* baddeleyite-type HfO2, Au_Hf, charge state +1: r²SCAN (remark: such values missed their lab check) initial-state O 1s binding-energy shift from the perfect crystal (one atom 2.8 Å from the defect's centre) -0.52 eV, initial-state O 1s binding-energy shift from the perfect crystal (one atom 3.4 Å from the defect's centre) 0.24 eV, initial-state O 1s binding-energy shift from the perfect crystal (one atom 3.6 Å from the defect's centre) 0.23 eV, initial-state O 1s binding-energy shift from the perfect crystal (one atom 4.3 Å from the defect's centre) 0.39 eV
* monoclinic ZrHfO4 [Pc], S_O, ferroelectric orthorhombic phase with alternating (001) planes of Hf and Zr, q = 0, at the O site neighboring 2 Hf at 2.04–2.14 Å and 1 Zr at 2.17 Å: r²SCAN (remark: such values missed their lab check) initial-state O 1s binding-energy shift from the perfect crystal (one atom 3.1 Å from the defect's centre, the higher in value of 2 sorts there) 0.11 eV, initial-state O 1s binding-energy shift from the perfect crystal (mean over 2 atoms 3.2 Å from the defect's centre) 0.01 eV, initial-state O 1s binding-energy shift from the perfect crystal (one atom 3.9 Å from the defect's centre) 0.14 eV, initial-state O 1s binding-energy shift from the perfect crystal (one atom 4.1 Å from the defect's centre) 0.15 eV, initial-state O 1s binding-energy shift from the perfect crystal (one atom 4.2 Å from the defect's centre) 0.21 eV, initial-state O 1s binding-energy shift from the perfect crystal (one atom 4.3 Å from the defect's centre) 0.16 eV